Calculated properties

Crystal & System & Method & Cr 3d character of the excess-electron orbital in the relaxed anion [%] & O 2p character of the excess-electron orbital in the relaxed anion [%] & Residual weight of the relaxed anion's extra-electron orbital after projecting out the occupied free-atom shells [%] & √⟨r²⟩ of the excess-electron orbital at the anion's equilibrium structure [Å] \\
\hline
gaseous CrO2(OEt)2 & name: diethoxodioxochromium & ωB97M-V//ωB97X-D3(BJ) & 63 & 29 & 6 & 1.3 \\